Calculations on diffusion of the pair of substitutional Al and a vacancy on Si sites along the Σ3 (111)[1-10] symmetric tilt grain boundary in fluorite NiSi2 with RPBE (remark: not checked against measurements) yield a segregation energy referenced to the identical defect in bulk NiSi2 (negative values favor segregation) of 0.88 eV.